Computed values

Task: estimate the HSE12s result for HfTiGe (I4/mmm).
Answer: minimum optical phonon frequency ω_min at the Γ point (imaginary modes negative) 95.34 1/cm